We ran r2SCAN+rVV10 on HfRb2Sb2O6 (space group C2/m) and found that its ΔEf is -2.21 eV/atom.
When O on N's site in C28H16Cu2FeN12 (space group P-1) (site 2i at 0.2 0.79 0.02) is calculated with r2SCAN+rVV10 with HSE06 band edges, the zero-phonon transition energy for hole capture by the q = 0 defect is 1.72 eV, the lattice relaxation energy for hole capture by the 0 charge state is 0.24 eV, the avg. phonon energy (h⁺ capture at q = 0) is 96 meV, the classical hole capture barrier (q = 0) is 2.27 eV, the PL band maximum ħω_max for radiative capture of a VBM hole in charge state 0 is 1.48 eV and the PL band width W(300 K) for hole capture by the 0 state is 0.37 eV.
When a (01-1)-oriented surface of ordered NiGe0.125Si0.875 (space group P-1) (terminated by Si over Ni, Si and Ni) is calculated with DFT-r2SCAN, the direction-averaged surface stress (tensile positive) is 1.2 N/m.
We ran DFT-r2SCAN on the Al–B antisite pair in CaAl2O7B2 (space group R-3c) (charge: 0) (remark: ends as another defect, in which an exchanged atom lies far from the site that it was given) and found that its formation energy of a close antisite pair is 2.32 eV.
We ran DFT-r2SCAN on the (001) surface of sigma-Ta2Al (space group P42/mnm) (ending in half a plane of Ta over Ta6Al5) and found that its surface relaxation Δz of the outer Ta atoms (relative to the slab center, outward positive) is -0.17 Å.
We ran r2SCAN with HSE06 band edges on the point defect v_B in Ba3BO3P (space group P63/mmc) (remark: further charges may be stable) and found that its full width at half maximum of the emission band at 300 K for electron capture at charge -2 is 0.46 eV.
When a disordered solid solution of Cu3As0.625Sb0.375Se4 (space group I-42m) is calculated with DFT-r2SCAN, the average As–Se nearest-neighbor distance is 2.47 Å and the average Sb–Se nearest-neighbor distance is 2.59 Å.
When SnPtO4 (space group C2/m) is calculated with DFT-HSE06, the calculated monolayer bandgap Eg is 3.79 eV.
We ran DFT-HSE06 on a (111)-oriented surface of MgBa2SeO6 (space group Fm-3m) (terminated by half a layer of Mg over Ba, from the bulk band edges) and found that its IP is 4.69 eV.
When a (01-12)-oriented surface of Pd2YBaAs2 (space group P-3m1) (terminated by Pd over As) is calculated with DFT-r2SCAN, the specific surface energy is 0.87 J m-2.
When Zn on Ga's site next to a vacancy of Ga in zinc-blende GaP (space group F-43m) is calculated with DFT-r2SCAN (remark: Zn_Ga–v_Ga can rearrange into a lower defect; v_Ga can rearrange into a lower defect), the E_bind for Zn_Ga[-] + v_Ga[2-] -> (Zn_Ga–v_Ga)[3-] (isolated defects minus complex) is -0.42 eV and the E_bind for Zn_Ga[-] + v_Ga[3-] -> (Zn_Ga–v_Ga)[4-] (isolated defects minus complex) is -0.99 eV.
When a (100)-oriented surface of ordered Ge0.75Si0.25 (space group P-4m2) (terminated by GeSi over 2 Ge, from the bulk band edges) is calculated with DFT-r2SCAN, the IP is 4.94 eV.
When a (0001)-oriented surface of MoSeS (space group P-3m1) (terminated by Se over Mo, from the bulk band edges) is calculated with r2SCAN+rVV10, the EA is 3.96 eV.
When a (21-30)-oriented surface of 4H-ZnS (terminated by half a layer of Zn2S2 over ZnS, from the bulk band edges) is calculated with DFT-HSE06, the EA is 3.33 eV. Measurements on ZnS (cubic, F-43m) find an electron affinity of 3.9 eV (298 K).
We ran r2SCAN+rVV10 on Bi3NiTe (space group P21/m) and found that its repeat distance per layer in the bulk is 8.20 Å and its d_min (interlayer, atom to atom) is 3.55 Å.
We ran DFT-HSE06 on N on O's site in Y3ScO6 (space group R-3) (site 18f at 0.03 0.21 0.4) and found that its full width at half maximum of the emission band at 300 K for electron capture at charge 0 is 0.65 eV.